[rev-vdW-DF2] α-cristobalite SiO2(101) with 4.9 single silanols per nm², band of the bend of OH bonded to Ga and Si (one mode per cell) at the reacting site after the step O-SiMe3* + GaMe3 → O-GaMe2* + SiMe4 (earlier: SiMe3(NMe2) binds at O-H and loses NMe2 as HNMe2), 1.6 nm² cell (remark: such values missed their lab check in r2SCAN+rVV10; the product may have lower forms): harmonic frequency ω = 1072 cm^-1
[r²SCAN] cubic gallium arsenide, complex of N at the As position and Cu at the Ga position (N_As–Cu_Ga), charge -2, C3v symmetry, local vibrational mode: the 2nd highest of 2: harmonic frequency ω = 394 cm^-1, harmonic frequency calculated in the 64-atom host supercell with one k-point = 399 cm^-1, ν̃_harm (¹⁴N → ¹⁵N at the defect's N) = 381 cm^-1